| Compound | Case | Method | Remark | E_th (thermochemical, 0 K) [eV] |
|---|---|---|---|---|
| dissociative electron ionisation of an isolated SnF2(OH)2 molecule giving neutral SnF(OH)2, F⁺ and 2 outgoing electrons | - | r2SCAN-D4//ωB97X-D3(BJ) | not checked against measurements | 22.13 |
| gas-phase dissociative ionization e⁻ + TiCpH → TiCp⁺ + H + 2 e⁻ | - | PBE0-D3(BJ)//ωB97X-D3(BJ) | not checked against measurements | 8.53 |
| dissociative electron attachment to gas-phase Sb(NH2)3 producing Sb(NH2)2⁻ and NH2 | - | PBE0-D3(BJ)//ωB97X-D3(BJ) | not checked against measurements | 1.98 |
| dissociative electron attachment to gas-phase YH2(OH) producing YH2⁻ and OH | - | B2GP-PLYP-D3(BJ)//ωB97X-D3(BJ) | not checked against measurements | 4.81 |
| the gas-phase dissociative ionization e⁻ + TiF3(NH2) → TiF3⁺ + NH2 + 2 e⁻ | - | r2SCAN-D4//ωB97X-D3(BJ) | not checked against measurements | 12.71 |
| the gas-phase dissociative electron attachment e⁻ + MnBr(CO)5 → MnBr(CO)4⁻ + CO | - | PBE0-D3(BJ)//ωB97X-D3(BJ) | not checked against measurements | -1.21 |
| dissociative ionization channel e⁻ + Ir(SiH3)(CO)2 → Ir(SiH3)(CO)⁺ + CO + 2e⁻ (gas phase, rearranged cation) | - | r2SCAN-D4//ωB97X-D3(BJ) | not checked against measurements | 10.02 |
| the gas-phase dissociative electron attachment e⁻ + SiF(OEt) → SiF⁻ + OEt | - | ωB97M-V//ωB97X-D3(BJ) | not checked against measurements; a structure keeps a stray imaginary mode | 4.23 |
| dissociative electron ionisation of an isolated In(O)H molecule giving neutral InO, H⁺ and 2 outgoing electrons | - | r2SCAN-D4//ωB97X-D3(BJ) | not checked against measurements | 16.13 |
| gas-phase DEA reaction GaBr3(C2H4) + e⁻ → GaBr2(C2H4) + Br⁻ | - | B2GP-PLYP-D3(BJ)//ωB97X-D3(BJ) | not checked against measurements | 0.31 |
| dissociative electron ionisation of an isolated Si(CF3)Cl molecule giving neutral Si(CF3), Cl⁺ and 2 outgoing electrons | - | r2SCAN-D4//ωB97X-D3(BJ) | not checked against measurements | 17.50 |
| O⁻ + Lu channel in DEA to gaseous LuO | - | CCSD(T)//ωB97X-D3(BJ) | not checked against measurements; includes a large, rough spin-orbit shift; an atom's spin-orbit lowering may be too small | 5.31 |
| gas-phase dissociative ionization e⁻ + Ru(Me-amd)2(CO)2 → Ru(Me-amd)2(CO)⁺ + CO + 2 e⁻ | Me-amd: N,N'-dimethylacetamidinato | PBE0-D3(BJ)//ωB97X-D3(BJ) | not checked against measurements | 8.12 |
| dipolar dissociation (DD) channel e + H2NCH2CH2NH2 → H⁻ + [NH2CH2CH2NH]⁺ + e (gas phase, rearranged cation) | parent molecule: ethylenediamine | ωB97M-V//ωB97X-D3(BJ) | not checked against measurements | 8.42 |
| electron-impact ion-pair formation from gas-phase CF3OO giving O⁺ and CF3O⁻ | parent molecule: trifluoromethylperoxyl radical | CCSD(T)//ωB97X-D3(BJ) | not checked against measurements | 11.55 |
| dissociative electron capture by gaseous GeH3Br to give GeH3⁻ and atomic bromine | - | B2GP-PLYP-D3(BJ)//ωB97X-D3(BJ) | not checked against measurements | 1.97 |